DFT results

According to r2SCAN on r2SCAN+rVV10 geometries, a surface Hf atom (bonded to 6 O, and to S of the adsorbate; 1.1 Å below the adsorbate-free surface's top heavy atom) beside intact adsorbed MeSH on clean (-111)-oriented monoclinic HfO₂ surface (θ = 0.76 nm⁻²) (remark: at best metastable, as a reacted form is lower) has a ground-state partial charge on Hf from Bader analysis of 2.62 e and a net Bader charge of the core-ionized hafnium atom, core-hole charge included of 2.71 e.
At the HSE06 on r2SCAN geometries level, a Zn atom (bonded to 4 O; 3.47 Å from the defect) at interstitial H (charge -1; as H on metal; nearest metals In at 1.8 Å, In at 1.9 Å, Zn at 2.7 Å, Zn at 3.0 Å and In at 3.2 Å) in a-InGaZnO (In:Ga:Zn = 2:1:1) (remark: such values missed their lab check; a learned potential made the glass; usually not the lowest form at this charge) shows a C_Q (e²qQ/h) of ⁶⁷Zn of 29.9 MHz.
At the rev-vdW-DF2 level, H₂O adsorbed on Ru(10-15) precovered with 1.2 dmbd per nm² (1.69 nm² cell, dmbd: 2,3-dimethylbutadiene) (remark: this method missed its lab check on clean surfaces) shows an adsorption energy E_ads (negative = bound) of -0.81 eV.
At the r2SCAN+rVV10 level, a single Ag adatom on monolayer 1T-SnS2 (remark: may depend on the cell and k-mesh) shows a nearest-neighbor S distance at the saddle point of the minimum-barrier hop of 2.48 angstrom, a vertical distance above the clean surface's outermost atom at the saddle of the minimum-barrier hop of 1.59 angstrom, a Bader charge at the saddle point of the lowest-barrier hop of 0.54 e and an abs(m_s) of the adatom from Hirshfeld partitioning, saddle point of the lowest-barrier hop of 0.00 Bohr magnetons.